Calculated properties

Ba<sub>5</sub>Sm<sub>8</sub>Mn<sub>4</sub>O<sub>21</sub> (I4/m, tetragonal) | r2SCAN+U | centroid of the Ba-projected phonon DOS: 92 cm^-1 | centroid of the Sm-projected phonon DOS: 150 cm^-1 | centroid of the Mn-projected phonon DOS: 221 cm^-1 | centroid of the O-projected phonon DOS: 349 cm^-1